{"formula": "VSi2", "sg": "P6_222, No. 180", "case": "C40 structure, (0001)[01-10] shear, all other stress components relaxed", "xc": "r2SCAN", "length of the most stretched Si–Si bond at 0% shear strain [Å]": 2.464, "length of the most stretched Si–Si bond at 1.4% shear strain [Å]": 2.473, "length of the most stretched Si–Si bond at 3.5% shear strain [Å]": 2.486, "length of the most stretched Si–Si bond at 7% shear strain [Å]": 2.513, "length of the most stretched Si–Si bond at 10.5% shear strain [Å]": 2.543, "length of the most stretched Si–Si bond at 14% shear strain [Å]": 2.581}